crystal, space group, case, theory, remark, Si-29 contact hyperfine constant [MHz], anisotropic ²⁹Si hyperfine constant b (A∥ = a + 2b) [MHz]
diamond cubic Si, Fd-3m, "Zn on Si's site next to interstitial Cr, charge -1, spin 5/2, about C3v symmetry, nucleus: Si with 4 Si at 2.32 to 2.41 Å and 1 Cr at 2.51 Å, 2.51 Å from the atom with the most spin, mean of 3 alike", PBEsol on HSE06 geometries, the isotropic part lacks core polarization, 5.71, 1.09
3C-SiC, -, "Ag replacing Si, 3C polytype, charge 0, spin 3/2, about Td symmetry, nucleus: Si with 4 C at 1.85 to 1.89 Å, 3.12 Å from the atom with the most spin, mean of 12 alike", PBEsol on HSE06 geometries, the isotropic part lacks core polarization, 3.48, -0.26
beta-Si3N4, "P63/m, No. 176", "Tc replacing Si, charge +1, spin 1, about Cs symmetry, nucleus: Si with 4 N at 1.72 to 1.76 Å, 3.23 Å from the atom with the most spin, mean of 2 alike", r2SCAN on HSE06 geometries, the isotropic part lacks core polarization, -11.2, -1.21
low quartz (SiO2), -, "Zr–Cu complex (Zr(Si)–Cu(i)), charge +2, spin 1/2, about C1 symmetry, nucleus: Si with 4 O at 1.59 to 1.66 Å, 2.82 Å from the atom with the most spin", DFT-HSE06, the isotropic part lacks core polarization, 2.66, -0.49